DFT results

Crystal & Symmetry & System & measured & Theory & Remark & Result \\
\hline
rock-salt TaC & Fm-3m & neutral Ta vacancy, 32-atom cell & - & DFT-PBE & - & N(E) within ~0.4 eV of EF 0.319 states/eV per atom \\
Si4Ge3C & P-43m & - & - & DFT-PBE & - & a-axis length 5.283 Å \\
TaW & - & slab cut parallel to the (100) plane, around 11 angstroms thick, outermost tantalum swapped out for molybdenum & - & DFT-r2SCAN & - & vacuum work function 3.97 eV \\
tetragonal Li2MnF6 & P42/mnm & - & - & TPSS & - & theoretical maximum bandgap in the neighbourhood of the Fermi energy 2.633 eV; theoretical gap between the highest occupied and lowest unoccupied levels 2.633 eV \\
VTaC2 & - & slab cut parallel to the (11-20) plane, approximately 9 Å thick, {110} in cubic notation, with hafnium replacing the outermost vanadium & - & DFT-PBE & - & mean NN distance 2.126 Å; geometric thickness (center to center of the outermost atoms) 7.841 Å; nearest-neighbour separation between a substitutional atom and the host film 2.188 Å \\
In2Ga3As5 & Imm2 & - & Ga0.6In0.4As (alloy, F-43m): band gap 0.9 eV (polycrystal, direct, n-type, extrapolated to 0 K, optical absorption) & DFT-PBE & - & theoretical bandgap energy 0.00 eV \\
tetragonal GeSiO4 & I-4 & aluminum-on-silicon substitution, substituted fraction x = 1/5 & - & DFT-PBE & - & total spin magnetic moment of the cell 1 μB; largest single-site spin moment (m_max) 0.128 μB \\
rocksalt AlN(110) surface & - & slab thickness = 22.9 Å & - & PBE+D4 & doubtful: it includes the strain energy of another functional's geometry & specific surface energy 3.75 J/m^2 \\
monoclinic LaYNb2O8 & C2 & neutral niobium vacancy (site 2 of 2), periodic cell with 24 atoms & - & DFT-PBEsol & - & theoretical maximum bandgap in the neighbourhood of the Fermi energy 3.071 eV; theoretical gap between the highest occupied and lowest unoccupied levels 0.000 eV \\
tetragonal HfSnGe2O8 & I-4 & - & - & HSE06@PBE & - & theoretical bandgap energy 4.24 eV \\
LaCoSi & - & slab cut parallel to the (100) plane, ≈8-Å-thick layer with the outermost Si substituted by Ga, indices in the ordered crystal's lattice basis & - & DFT-PBEsol & - & vacuum work function 3.25 eV \\
rhombohedral Al4P2AsSb(11-20) surface & R3m & slab thickness = 10.0 Å & - & HSEsol & - & ionization energy 5.40 eV \\